Computed values

[HSE06 on r²SCAN geometries] amorphous InGaZnO4 of low density (4.75 g/cm³), O atom (bonded to 2 In and 1 Zn at 1.87 to 2.24 Å), defect-free, quenched sample 8 (remark: such values missed their lab check; a learned potential made the glass): quadrupole coupling C_Q of ¹⁷O = 4.64 MHz